Calculations on a complex of gallium-site boron and a missing nitrogen atom (B_Ga–v_N) in GaN (charge +3, Cs symmetry, local vibrational mode: the 2nd highest of 9) with DFT-r2SCAN yield a harmonic vibrational frequency shift on substituting ¹⁰B for the defect's ¹¹B of 30.4 cm^-1.

Calculations on an O atom (neighbours Ga at 1.87 Å (which has 4 O), Ga at 1.93 Å (3 O), Zn at 2.10 Å (4 O); 2.94 Å from the defect) at an O vacancy (charge 0; the missing O was bonded to 2 Ga and 1 Zn; nearest metals Ga at 1.2 Å, Ga at 1.6 Å, Zn at 2.1 Å, Zn at 2.8 Å and Ga at 3.2 Å) in amorphous GaZnO_x (Ga/Zn = 1/1) (1 eV broadening, energy scale calibrated to ZnO's measured peak) with r²SCAN with half a core hole (remark: not checked against measurements; a learned potential made the glass) yield an O K-edge σ_abs at peak 1 of 4 of 1.53 Mb, a σ_abs at O K-edge peak 2 of 4 of 0.92 Mb, an absolute height of the 3rd of 4 oxygen K-edge absorption peaks of 0.78 Mb and an O K-edge absorption cross section at the 4th of 4 peaks of 0.44 Mb.

Calculations on a single Ni adatom on Rh(110) with DFT-PBEsol yield a minimum adatom–Rh distance at the TS of the lowest-barrier hop of 2.31 Å, a perpendicular height at the transition state for the most favourable hop, referenced to the clean surface's highest atom of 1.04 Å, a QTAIM (Bader) charge at the saddle point of the lowest-barrier hop of 0.14 e and a magnitude of the adatom's Hirshfeld spin moment at the transition state of the lowest-barrier hop of 0.35 μ_B.

Calculations on a gallium vacancy near the interface of HfO2 with the (0001) surface of GaN (4.2 Å into the GaN from interface 2, the N face, (000-1), of GaN against HfO2, at a site bonded to 4 N) with DFT-HSE06 (remark: one site in one model; this method missed its lab check) yield a Fermi contact coupling of 14N at the atom carrying the most spin, charge state -1 of 18.3 MHz.

Calculations on an N atom (in C4H12N2Si; bonded to 2 C and Si; N-C 1.45 Å, N-Si 1.71 Å) of the adsorbed product of the step N-SiH(NMe2)2* + H → N-SiH(NMe2)(NMeCH2)* + H2 (earlier: SiH(NMe2)3 binds at N-H and loses NMe2 as HNMe2) on β-Si3N4 (0001) facet functionalized with NH2 at 6.0/nm² and NH at 6.0/nm² (coverage 0.67 per nm²) with r²SCAN ΔSCF on r²SCAN+rVV10 geometries (remark: its lab check passed, but had no case like this; the product may have lower forms) yield a N 1s BE (vs. E_vac of the adsorbate-free surface, one-point calibration to experiment) of 402.68 eV, a N 1s CLS relative to the substrate component of 2.26 eV, a ΔBE_initial(N 1s) vs. substrate peak of 1.43 eV and a final-state contribution to the N 1s core-level shift relative to the substrate peak of 0.83 eV.

Calculations on the reaction MoH2(EtCp)2* → MoH2(cyclo[C(CH2CH2)CHCHCHCH])(EtCp)* + H* on Mo(110) precovered with 9.1 O per nm² (1.75 nm² cell) with RPBE//rev-vdW-DF2 yield a transition-state energy referenced to the vapour-phase reactant of 0.90 eV and a transition-state destabilisation relative to the clean surface, both energies referenced to the gas (positive = less stable) of 2.06 eV.

With HSE06 ΔSCF on r²SCAN+rVV10 geometries, we obtain for a B atom (bonded to 3 F, and to O of the surface) of intact adsorbed BF3 on bare monoclinic ZrO2(-111) (coverage 0.75 per nm²) (remark: not checked against measurements) a B 1s CLS relative to B coordinated to 3 F in an isolated BF3 molecule of -3.95 eV.

Calculations on a vacancy of W in 2H-WS2 [P63/mmc] (net spin 0 μB at charge 0 and 1 μB at charge -1) with HISS (remark: the carrier changes its orbital on the way; such barriers missed their lab check, and real ones can be far lower) yield a classical h⁺ capture barrier (CCD curve crossing, q_initial = -1) of 0.05 eV and a Marcus barrier for valence-band hole capture by the -1 charge state of 0.06 eV.

With HSE06 ΔSCF on r²SCAN+rVV10 geometries, we obtain for a Cl atom (in Cl5Si2; bonded to Si, and to Hf of the surface) of the adsorbed product of the step O-H* + Si2Cl6 → O-Si(SiCl3)Cl2* + HCl (SiCl3 = trichlorosilyl) on hydroxylated monoclinic HfO2 (001) facet with 7.6 μ-OH groups per nm² (coverage 0.95 per nm²) (remark: its lab check passed, but had no case like this; the product may have lower forms) a Cl 2p3/2 BE (vs. E_vac of the adsorbate-free surface, one-point calibration to experiment) of 204.67 eV.

Calculations on an O atom (bonded to 4 Zn; 3.23 Å from the defect) at an O vacancy with one H 2.3 Å away (charge -1; as H on metal; the missing O was bonded to 1 Ga and 3 Zn; the metals nearest to the vacant site are Zn at 1.3 Å, Ga at 1.5 Å, Zn at 2.0 Å, Zn at 2.4 Å and Zn at 3.5 Å) in amorphous GaZnO_x (Ga/Zn = 1/5) with DFT-r2SCAN (remark: such values missed their lab check; a learned potential made the glass; metals trap two of the electrons, and in HSE06 such forms are almost never as stable as charge +1; the sign means little, as η is near 1) yield a ¹⁷O QCC (C_Q) of -1.71 MHz and a quadrupole asymmetry parameter η of 0.92.

Calculations on zinc and silicon co-doped AlN, hexagonal BN-like polymorph with planarity enforced, 16.7% and 16.7% of cation sites respectively (clamped to the wurtzite phase's (0001) plane at +1% biaxial strain, one quasi-random Al32Zn8Si8N48 cell) with r²SCAN+rVV10 yield a unit-cell volume per cation site of 19.06 Å3, a c/a of 1.437 and a mean in-plane stress (tensile positive) of -22.2 GPa.

Calculations on Sr single atom on pristine 1H-phase MoS2 monolayer, free-standing (at its deepest site) with r²SCAN+rVV10 (remark: the spin state depends on the k-mesh) yield a m_Hirshfeld(Sr) of 0.47 μ_B and a total magnetization of 2 μ_B.

Calculations on a complex of oxygen-site fluorine and aluminum-site zirconium (F_O–Zr_Al) in α-Al2O3 [R-3c, no. 167] (charge -1, spin 1/2, about C1 symmetry, nucleus: Al with 5 O at 1.89 to 2.05 Å, 3.06 Å from the atom with the most spin) with DFT-HSE06 (remark: the isotropic part lacks core polarization) yield an isotropic ²⁷Al HFCC of -37.2 MHz and a ²⁷Al dipolar hyperfine coupling b (A_∥ = a_iso + 2b) of 2.72 MHz.

With DFT-r2SCAN, we obtain for an O atom (bonded to 1 In and 2 Ga; 3.74 Å from the defect) at an O vacancy (charge +2; the missing O was bonded to 3 Ga; nearest metals Ga at 2.4 Å, Ga at 2.7 Å, Ga at 2.9 Å, Ga at 3.3 Å and Ga at 3.5 Å) in amorphous multicomponent oxide with In, Ga and Zn cations in a mole ratio of 1:4:1 (remark: such values missed their lab check; a learned potential made the glass) a ¹⁷O QCC (C_Q) of 4.76 MHz and a quadrupole asymmetry parameter η of 0.58.

Calculations on CW [P-6m2, no. 187] (WC-type structure, in compression along [10-10], other stresses relaxed) with DFT-r2SCAN (remark: past the first instability in r2SCAN) yield a transverse strain ε_⊥ orthogonal to [-12-10] and the load under an applied compressive strain of 16% of 0.4 %, a transverse strain ε_⊥ orthogonal to [-12-10] and the load under an applied compressive strain of 17% of 0.0 % and a transverse strain ε_⊥ orthogonal to [-12-10] and the load under an applied compressive strain of 18% of -0.6 %.

Calculations on the etch step SOCl2(g) → Cl (on 2 La) + SOCl (on 1 La and 1 O), with the surface's La-O formed (SOCl2 breaking its S-Cl bond) on adsorbate-free hexagonal La2O3(0001) (1.20 nm² cell) with r²SCAN+rVV10 (remark: not checked against measurements; the adsorbed state is a chemically bound adduct; the path starts from an adduct) yield a reactant adsorption energy (negative if bound) of -0.98 eV.

Calculations on the reactant complex of the gas-phase protolysis Ru(acac)2(CO)2 + H2O2 → Ru(acac)(OOH)(CO)2 + Hacac (singlet; Hacac: acetylacetone (enol), acac: acetylacetonate) with ωB97M-V//ωB97X-D3(BJ) (remark: not checked against measurements) yield an enthalpy minus the summed enthalpies of the isolated reactants, all at 298 K of -44.5 kJ mol⁻¹.

Calculations on a single Co adatom on Al(111) with 0.25 ML Pd substituted into the top layer with DFT-PBEsol (remark: not checked against measurements; the adatom is metastable, as it's lower once it enters or rearranges the surface; functionals disagree on its spin; the added element's arrangement is assumed) yield an E_exch, barrier for swapping with a top-layer atom of 0.563 eV.

Calculations on the etch step *OH + *OH → *O + H2O(g) (H2O forming from OH and a neighbouring OH; once the site has reacted with 2 HBr) on bare anatase TiO2(001) surface (1.28 nm² cell) with r²SCAN+rVV10 (remark: the reference surface relaxed to a lower form; the saddle covers only a later part of the step; the surface is metastable, as it has a lower form) yield an O-H separation at the saddle point (bond formed in the reaction) of 1.36 Å, a r(O-H) at the TS, bond broken of 1.09 Å, an O-Ti interatomic distance at the saddle point, shorter of two bonds the reaction breaks of 1.93 Å, an O-Ti distance at the transition state, a bond that the reaction breaks, longer of two of 4.00 Å and a lower bound on the imaginary frequency of the transition state of 582 cm^-1.

With PBEsol ΔSCF on r²SCAN+rVV10 geometries, we obtain for a C atom (in C4H12InN2; bonded to 3 H and N; C-N 1.46 Å; one of 2 alike) of the adsorbed product of the step O-H* + In(NMe2)3 → O-In(NMe2)2* + HNMe2 on hydroxylated w-ZnO(0001) with a bridging OH coverage of 5.6 nm⁻² (coverage 0.92 per nm²) (remark: not checked against measurements; the slab has an unscreened polarization field; the product may have lower forms) a core-level C 1s binding-energy shift (relative to C bonded to 3 H and N in gaseous In(NMe2)3) of -2.15 eV.

With DD-PBE0 on HSE06 geometries, we obtain for a complex of aluminum-site hafnium and nitrogen-site oxygen (Hf_Al–O_N) in AlN (charge +1, spin 1/2, about C1 symmetry, nucleus: Hf with 3 N at 1.99 to 2.10 Å and 1 O at 2.13 Å, part of the defect and with the most spin) (remark: hardly checked against measurements for such a metal; the orbital term is left out, and may be large; the isotropic part lacks core polarization) an isotropic hyperfine coupling constant of ¹⁷⁷Hf of 186 MHz and a ¹⁷⁷Hf dipolar HFC A_dip (A∥ = A_iso + 2A_dip) of 26.7 MHz.

Calculations on C at a vacancy of Cu near Cu on Al's site in AlCu3 [Pmmn, no. 59] (with the a axis shorter than b) with LAK + defect scattering theory (remark: not checked against measurements; another form has nearly the same energy) yield a direction-averaged residual resistivity per atomic percent in the dilute limit of 13.3 μΩ cm per at.%.

Calculations on a complex of indium-site aluminum and indium-site hafnium (Al_In–Hf_In) in bixbyite In2O3 (charge +1, on the In site with 6 O at 2.18 Å and the In site with 6 O at 2.13 to 2.23 Å, atom: Hf with 6 O at 2.05 to 2.18 Å, part of the defect) with PBEsol ΔSCF on r²SCAN geometries (remark: such values missed their lab check, which had only other elements; the frozen core may make Hf's shifts 10 to 20% too large) yield a Hf 4f core-level shift with respect to Hf_In in the +1 charge state of -0.01 eV.

With DFT-PBEsol, we obtain for chemical (antisite) disorder in Co2Si [Pnma, no. 62] (long-range order parameter 0.51, where 1 is ordered and 0 random, begun with parallel moments) (remark: a cell changed shape, which a film might not allow) a typical nearest-neighbor distance d(Si–Si) of 2.51 Å, a typical shortest Si–Co distance for each Si atom of 2.28 Å and a typical nearest-neighbor distance d(Co–Co) of 2.40 Å.